- tetragonal Ca5BiO5 (space group P4/mmm): r2SCAN, from the optical spectrum plasma energy of the free electrons 4.37 eV
- rhombohedral Zn3Ta2N3 (space group R-3m): r2SCAN, from the optical spectrum plasma energy of the free electrons 4.48 eV